Calculated properties

Q: What does r²SCAN+U give for WMo31O48 (space group R3)?
A: The bulk modulus B0 is 196 GPa.

Q: What does r²SCAN+rVV10 give for Sc4Sb3S (space group Cmmm)?
A: The bulk modulus B0 is 78 GPa.

Task: estimate the DFT-r2SCAN result for Zn2Si2SbP3 (space group C2).
Answer: bulk modulus B0 81 GPa

Task: estimate the r²SCAN+rVV10 result for Pb6Se5 (space group C2/m).
Answer: bulk modulus B0 41 GPa